Computed values

Compound	Symmetry	System	Functional	Remark	Result
gas-phase dissociative electron attachment e⁻ + GaMe2(OtBu) → GaMe2 + OtBu⁻	-	-	PBE0-D3(BJ)//ωB97X-D3(BJ)	not checked against measurements	E_th (thermochemical, 0 K) 2.27 eV
α-quartz O2Si	P3_221, #154	defect pair of Ge substituting for Si and C substituting for Si, charge 0, atom: O with 1 C at 1.41 Å and 1 Ge at 1.77 Å, 1.4 Å from the defect	HSE06 ΔSCF on r²SCAN geometries	such values missed their lab check	O 1s core-level shift relative to the perfect crystal 0.28 eV
4H-SiC(0001), with one OH on each top Si atom	-	ordered monolayer of the silanetriol C12H28O3Si (O-H* + R-Si(OH)3 → O-Si(OH)2R* + H2O, R = dodecyl)	BEEF-vdW on rev-vdW-DF2 geometries	this kind of calculation missed its lab check; on the hexagonally stacked one of this polytype's two terraces; the silanes aren't cross-linked	surface coverage that minimizes the energy per molecule (out of 3.49, 4.07 and 4.88) 3.49 molecules/nm²
gas-phase electron-impact dissociative ionization SeI2 + e⁻ → I⁺ + SeI + 2e⁻	-	-	r²SCAN-D4//ωB97X-D3(BJ)	not checked against measurements	E_th (thermochemical, 0 K) 11.89 eV